Calculated properties

MS1 run on Zr₆CdAg in Pm-3 finished: volume = 21.6 Å³/atom
BEEF-vdW run on V5MoN6 in P-62m finished: formation energy = -0.99 eV/atom